Computed values

Task: estimate the OFR2 result for neutral antisite Sr on the La sublattice (SrLa) in orthorhombic SrLaTi<sub>2</sub>O<sub>6</sub> in No. 31 (pure-element reservoirs, 40-atom supercell) (remark: doubtful: it includes the strain energy of another functional's geometry).
Answer: formation energy 0.37 eV

Task: estimate the DFT (PBEsol) result for a neutral Fe vacancy (VFe) (next to 6 Fe and 2 Ni) in monoclinic Fe<sub>5</sub>Co<sub>2</sub>Ni in No. 6 (pure-element reservoirs, 32-atom supercell).
Answer: formation energy 1.74 eV

Q: What does AM05 give for a neutral H vacancy (site 2 of 2) in Sr2NiH5 in I4mm (32-atom cell, from the pure elements) (remark: doubtful: it includes the strain energy of another functional's geometry)?
A: The formation energy is 0.59 eV.

Q: What does OFR2 give for a neutral Au vacancy (VAu) in tetragonal Ba<sub>2</sub>Pd<sub>4</sub>AuSn<sub>3</sub> in No. 115 (pure-element reservoirs, 40-atom supercell) (remark: doubtful: it includes the strain energy of another functional's geometry)?
A: The formation energy is 1.13 eV.

Q: What does DFT (r2SCAN) give for a neutral C vacancy (VC) (next to 3 Mo and 3 Nb) in rhombohedral TaNbMo<sub>2</sub>C<sub>3</sub> in No. 160 (pure-element reservoirs, 28-atom supercell)?
A: The formation energy is -0.16 eV.

Q: What does optB88-vdW give for a neutral native Sc interstitial (Sc<sub>i</sub>) in orthorhombic ScIn<sub>2</sub>S<sub>4</sub> in No. 74 (pure-element reservoirs, 28-atom supercell) (remark: doubtful: it includes the strain energy of another functional's geometry)?
A: The formation energy is -2.97 eV.

Task: estimate the DFT (r2SCAN) result for a neutral Te vacancy (VTe) (next to 4 Zn) in tetragonal MgZn<sub>2</sub>Te<sub>3</sub> in No. 119 (pure-element reservoirs, 30-atom supercell).
Answer: formation energy 3.40 eV

Task: estimate the hybrid DFT (HSE06) result for the neutral N interstitial (N<sub>i</sub>) in tetragonal Hf<sub>2</sub>TaNbC<sub>4</sub> in No. 139 (pure-element reservoirs, 32-atom supercell) (remark: doubtful: it includes the strain energy of another functional's geometry).
Answer: formation energy 3.70 eV

Task: estimate the DFT (r2SCAN) result for a neutral Rh interstitial in Mg2RhGa in P63/mmc (32-atom cell, from the pure elements).
Answer: formation energy -1.58 eV

Q: What does DFT (PBEsol) give for a neutral Ba vacancy in BaZrIr in P4/nmm (24-atom cell, from the pure elements)?
A: The formation energy is 1.63 eV.

Task: estimate the vdW-DF2 result for a neutral Se vacancy (VSe) (site 2 of 2) in trigonal WMo<sub>3</sub>S<sub>4</sub>Se<sub>2</sub>Te<sub>2</sub> in No. 156 (pure-element reservoirs, 36-atom supercell) (remark: doubtful: it includes the strain energy of another functional's geometry).
Answer: formation energy 1.74 eV

Q: What does SevenNet-0 (machine-learned potential) give for neutral antisite In on the Y sublattice (InY) in monoclinic YScInN<sub>3</sub> in No. 10 (pure-element reservoirs, 24-atom supercell)?
A: The formation energy is 3.84 eV.

Task: estimate the hybrid DFT (HSE06) result for a neutral La vacancy (VLa) in hexagonal LaPtSb in No. 186 (pure-element reservoirs, 24-atom supercell) (remark: doubtful: it includes the strain energy of another functional's geometry).
Answer: formation energy 4.94 eV

Q: What does DFT (r2SCAN) give for a neutral Ni vacancy (VNi) in rhombohedral Y<sub>2</sub>IrNi<sub>3</sub> in No. 166 (pure-element reservoirs, 24-atom supercell)?
A: The formation energy is 2.00 eV.

Task: estimate the DFT (PBEsol) result for a neutral Ga vacancy (VGa) (site 2 of 4) in triclinic Sr<sub>3</sub>Ga<sub>8</sub> in No. 2 (supercell size: 44 atoms, chemical potential limit: Ga-rich).
Answer: formation energy 1.77 eV

Q: What does DFT (LDA) give for a neutral Zr vacancy (VZr) (14-fold site) in trigonal Zr<sub>6</sub>FeSi<sub>2</sub> in No. 157 (pure-element reservoirs, 27-atom supercell) (remark: doubtful: it includes the strain energy of another functional's geometry)?
A: The formation energy is 3.45 eV.